Formula; System; Theory; Remark; ¹¹⁵In isotropic hfc, average over 6 sites occupied by In [MHz]; Minimum ¹¹⁵In a_iso across the 6 sites where that metal is indium [MHz]; Maximum isotropic ¹¹⁵In hyperfine coupling constant among 6 sites where that atom is In [MHz]; 1σ scatter of the indium-115 isotropic hyperfine interaction over 6 sites where that metal is In [MHz]
amorphous phase of InGaZnO4 (3 K/ps quench); "metal with the most spin at an O vacancy holding one H (charge 0; with one electron trapped on metals)"; HSE06 on r2SCAN geometries; "not checked against measurements; a learned potential made the glass; this method's Ga and In couplings were 30 to 70% too small in two measured radicals; the isotropic part lacks core polarization; such forms are almost never the stable ones; most sites may ionize in a larger cell; some sites aren't minima in HSE06"; 3207; 1239; 7454; 2250